| Formula | Space group | Functional | Remark | Result |
|---|---|---|---|---|
| Ni2LaBaAs2 | P-3m1, #164 | r²SCAN | metallic, and in good metals electrons carry most of the heat | electronic part of the thermal conductivity at room temperature derived from the electrical resistivity via the W–F law 30 W/mK; K/G 2.12; speed of longitudinal sound waves 4.44 km/s; transverse sound velocity 2.39 km/s; mean sound speed 2.66 km/s; characteristic Debye temperature Θ 282 K; minimum lattice thermal conductivity 0.65 W/mK |
| 4H-ZnSe | P63mc | r²SCAN | - | elastic stiffness constant C11 108 GPa; elastic stiffness constant C12 48.9 GPa; elastic stiffness constant C13 37.1 GPa; elastic stiffness constant C33 123 GPa; elastic stiffness constant C44 25.4 GPa |
| RePa3Cs2O12 | R-3m, #166 | r²SCAN | - | Bader partial charge averaged over Cs sites 0.92 e; Bader partial charge averaged over Pa sites 3.01 e; Bader partial charge averaged over Re sites 3.19 e; Bader partial charge averaged over O sites -1.17 e |
| Ru2YGdSi4 | Pm, #6 | r²SCAN | - | g(EF) 0.38 per eV per atom |
| GaInAg2Se4 | I-4, #82 | r2SCAN+rVV10 shifted to the HSE06 gap | - | computed onset energy in excess of the band gap Eg 0.13 eV; direct absorption onset at α = 10 μm⁻¹ 2.53 eV; direct absorption coefficient at 589 nm 6.6 per μm; photovoltaic efficiency limit of a 0.5 μm film from direct optical transitions 30.0 % |
| C7H3Cl2NO4 | P-1, #2 | r2SCAN + spin-orbit coupling | - | r2SCAN gap with SOC 2.48 eV |
| GaPt2Ba | P63/mmc, #194 | r²SCAN | - | unscreened plasma energy of the conduction electrons 4.63 eV; smallest eigenvalue of the unscreened plasma frequency tensor 1.95 eV; energy of the lowest plasmon mode 10.52 eV; quasi-static Q_LSPR (−ε1/ε2) at 633 nm 0.46; solar absorptance αs (opaque) 41 %; VLT (10 nm film) 45 % |
| UNa7S6 | R3, #146 | r²SCAN | - | heat of formation -1.41 eV atom⁻¹ |